At the r²SCAN level, rhombohedral Sc$_{6}$ThHf$_{7}$N$_{14}$ [#148] shows a density of 9.67 g/cm³, an energy above competing phases of 52 meV/atom, a cohesive energy of 7.08 eV/atom and a states at Fermi level of 0.23 per eV per atom.